First-principles data

hydrogen-terminated silicon (110) surface (one H per topmost atom) after uptake of 0.8 HF per square nanometer, recoil ejection of F from the surface, one trajectory with 7.243 eV imparted along the outward normal to the topmost atom, F, held to the surface by 1 F-Si bond, 1.25 nm² surface cell at 0 K
functional: r2SCAN molecular dynamics
elevation of F relative to its starting height at an elapsed time of 6.53 fs: 0.54 Å
elevation of F relative to its starting height at an elapsed time of 14.21 fs: 1.06 Å
elevation of F relative to its starting height at an elapsed time of 23.13 fs: 1.56 Å
elevation of F relative to its starting height at an elapsed time of 33.63 fs: 2.04 Å
elevation of F relative to its starting height at an elapsed time of 45.63 fs: 2.50 Å
elevation of F relative to its starting height at an elapsed time of 60.63 fs: 3.00 Å